Computed values

LDA run on BC3Sc3 [P4/mmm, no. 123], (1 1 0) slab, d_slab = 9.3 Å finished: near-Fermi-level density of states (DOS, window half-width ≈ 0.2 eV) = 0.252 states/eV per atom